Computed values

| compound | symmetry | method | small-sphere absorption in water over the 400–700 nm range [μm²/μm³] | small-sphere absorption in water over the 700–1350 nm range [μm²/μm³] |
|---|---|---|---|---|
| La3Zn4Ga4 | Immm | r²SCAN | 16 | 6.7 |
| Ca2NiSn8 | P4/mmm | r²SCAN | 11 | 2.1 |
| Sc2CuIn8 | P4/mmm | r²SCAN | 11 | 3.5 |
| Sc8P4S3 | C2/m | r²SCAN | 16 | 14 |
| Lu2BiO2 | I4/mmm | r²SCAN | 27 | 2.6 |
| NdB6 | Pm-3m | r²SCAN | 14 | 24 |
| Rh2Zn3Ga2 | C2/m | r²SCAN | 12 | 5.8 |
| Mg5Zn4Sn | P4/mmm | r²SCAN | 8.3 | 1.0 |
| La2PdPtZn4 | Amm2 | r²SCAN | 17 | 6.1 |
| Mg6RhPd2 | P-3m1 | r²SCAN | 23 | 4.3 |
| ordered Ba0.2Ca0.8Au | P4/mmm | r²SCAN | 34 | 6.2 |
| Y2CuAl3 | P63/mmc | r²SCAN | 16 | 6.3 |
| ScMnGa2 | Cmcm | r²SCAN | 15 | 4.7 |
| Ba2AgGaN | P21/m | r²SCAN+rVV10 | 22 | 13 |
| CeEu2Si4 | Immm | r²SCAN | 14 | 6.8 |
| Y5MgIn4 | P4/mmm | r²SCAN | 15 | 3.6 |